Be2MnF6 [C2/c]; r2SCAN+U+rVV10; ΔHf: -3.3 eV atom⁻¹
ScCl3 [R-3]; r2SCAN+rVV10; ΔHf: -2.5 eV atom⁻¹; vs expt.: formation enthalpy -925.1 kJ/mol (298 K)
Cu3MgCa2As3 [P63/mmc]; r2SCAN+rVV10; ΔHf: -0.8 eV atom⁻¹
ZnMo3 [Pm-3n]; r2SCAN meta-GGA; ΔHf: 0.0 eV atom⁻¹